Computed values

| compound | symmetry | theory | remark | alloy formation enthalpy from the Cm parent compounds WMoN₂ and WAlN₂ [meV/atom] |
|---|---|---|---|---|
| MoAl₂W₃N₆ | Cm | optB88-vdW | doubtful: it includes the strain energy of another functional's geometry | -35.48 |